Simulation summary

* Sn3PbSe2Te2 (space group Fmm2, orthorhombic): WC volume 30 Å³/atom
* antifluorite dimagnesium carbide, (110) biaxial strain, ε = +0.75%: PBEsol volume 13 Å³/atom
* PbZn3Se4 (space group P-43m, cubic): MACE-MPA-0 (machine-learned potential) volume 28 Å³/atom
* Ba2CdB2O6 (space group C2/m, monoclinic): PET-OMat-S (machine-learned potential) volume 14 Å³/atom
* In3SbSe2 (space group I4/mmm, tetragonal), +2.4% axial strain in the [110] direction: LDA volume 25 Å³/atom
* CaLa2Li3 (space group P4/mmm, tetragonal): HSE06 volume 31 Å³/atom
* Zr2AlC MAX phase: BEEF-vdW volume 17 Å³/atom
* Z-phase TaCrN (space group P4/nmm), +1.5% biaxial strain in the (001) plane: PBEsol volume 11 Å³/atom